NaHgP [No. 186]; PET-OMAD-S (machine-learned potential) (remark: without LO-TO splitting); ω_max(Γ) 237 1/cm
ordered AlP0.2As0.8 [No. 82], (001) plane strained biaxially by -4.5%, remaining dimensions unchanged; GFN1-xTB (tight binding) (remark: without LO-TO splitting); ω_max(Γ) 481 1/cm
cubic SbK3 [No. 225]; GGA-PBE (remark: without LO-TO splitting); ω_max(Γ) 115 1/cm
InBPSb [No. 160], 1.5 GPa; GGA-PBEsol (remark: without LO-TO splitting); ω_max(Γ) 692 1/cm
FePd3B2 [Fmm2]; SevenNet-l3i5 (machine-learned potential) (remark: not the ground state; without LO-TO splitting); ω_max(Γ) 399 1/cm
ordered ZnS0.5Te0.5 [No. 156], biaxially strained by -0.75% in the (11-20) plane; GGA-PBEsol (remark: without LO-TO splitting); ω_max(Γ) 303 1/cm
PbSiGe2 [P-4m2]; r²SCAN (remark: without LO-TO splitting); ω_max(Γ) 359 1/cm
VPdGe [No. 129]; PET-MAD-S 1.6 (machine-learned potential) (remark: without LO-TO splitting); ω_max(Γ) 302 1/cm